crystal, case, functional, remark, work function of the uncoated surface [eV]
clean iridium (111) surface, "ordered monolayer of the thiol C11H25NS (R-SH → RS* + ½ H2, R = 11-aminoundecyl), 3.93 molecules/nm², 1 per cell", BEEF-vdW on rev-vdW-DF2 geometries, not checked against measurements, 5.72
clean aluminum (111) surface, "ordered monolayer of the alkyne C12H5F17 (R-C≡CH → RCC* + ½ H2, R = 1H,1H,2H,2H-perfluorodecyl), 2.42 molecules/nm², 1 per cell", rev-vdW-DF2, not checked against measurements, 4.27
clean gold (111) surface, "ordered monolayer of the alkyne C6H10 (R-C≡CH → RCC* + ½ H2, R = butyl), 5.49 molecules/nm², 2 per cell", optB88-vdW on rev-vdW-DF2 geometries, not checked against measurements; noisy by about 0.05 eV; without the herringbone reconstruction, 5.49
uncoated θ-TaN(0001) whose outermost layer is Ta, "ordered monolayer of the carboxylic acid C5H10O2 (R-COOH → RCOO* + ½ H2, R = butyl), 5.38 molecules/nm², 2 per cell", rev-vdW-DF2, not checked against measurements, 5.28
pristine (001) surface of β-Mo2N, "ordered monolayer of the thiol C4H10S (R-SH → RS* + ½ H2, R = butyl), 5.54 molecules/nm², 1 per cell", optB88-vdW on rev-vdW-DF2 geometries, not checked against measurements; r2SCAN+rVV10's magnetism here may be an artefact; noisy by about 0.05 eV, 4.15
bare NiAl(110), "ordered monolayer of the phosphonic acid C18H39O3P (R-PO(OH)2 → RPO3H* + ½ H2, R = octadecyl), 4.33 molecules per nm², 1 per cell", optB88-vdW on rev-vdW-DF2 geometries, not checked against measurements; noisy by about 0.05 eV, 4.91
clean rhodium (111) surface, "ordered monolayer of the alkyne C14H26 (R-C≡CH → RCC* + ½ H2, R = dodecyl), 4.6 molecules/nm², 2 per cell", optB88-vdW on rev-vdW-DF2 geometries, not checked against measurements; noisy by about 0.05 eV, 5.47